pristine (100) surface of TiN, tricarbonyl(trimethylenemethane)ruthenium adsorbed on a full inhibitor layer of diethyl sulfide (bound by Et2S → C2H5S* + C2H5*; 2.2 per nm²), less one molecule per cell,, 1.78 nm² cell, gas at 10 Pa
functional: transition-state theory on optB88-vdW//r²SCAN+rVV10
remark: not checked against measurements; with estimated vibrations
log10 of the equilibrium fractional coverage by the intact molecule, ignoring reactions (250 °C): -3.9

amorphous HfO2 with 6.7 OH per nm², reaction [C6H4FN]H* + Hf(NMe2)4 → [C6H4FN]Hf(NMe2)3* + HNMe2 (Hf(NMe2)4 = tetrakis(dimethylamido)hafnium) at a full inhibitor layer of FC6H4NH2 (bound by FC6H4NH2 + OH* → C6H5NF* + H2O; 3.3 per nm²), less one molecule per cell,, 1.19 nm² cell
functional: r²SCAN+rVV10
remark: not checked against measurements; one patch of a glass that a learned potential made
transition-state energy (relative to the separated reactants): -0.26 eV
activation barrier (from the adsorbed state): 0.93 eV

clean Ru(0001), TiBr4 adsorbed on a full inhibitor layer of aniline (bound by aniline → C6H6N* + ½ H2; 1.9 per nm²), less one molecule per cell,, 1.57 nm² cell
functional: transition-state theory on optB88-vdW//r²SCAN+rVV10
remark: not checked against measurements; a better pose may have been missed; with estimated vibrations
Arrhenius activation energy of molecular desorption (400 °C): 1.17 eV
log10 of the rate constant of molecular desorption in s⁻¹ (250 °C): 6.2
log10 of the rate constant of molecular desorption in s⁻¹ (400 °C): 8.7
log10 of the rate constant of molecular desorption in s⁻¹ (550 °C): 10.3

amorphous SiO2 with 4.1 OH per nm², Co(CO)3(NO) adsorbed, 1.45 nm² cell
functional: r²SCAN+rVV10
remark: one patch of a glass that a learned potential made; the slab has a lower form
change in the cell's dipole moment on adsorption (positive if its positive end points outward): -0.09 e Å
zero-point correction to the adsorption energy: 0.03 eV
harmonic entropy of adsorption (250 °C, 1 bar): -183 J/(mol K)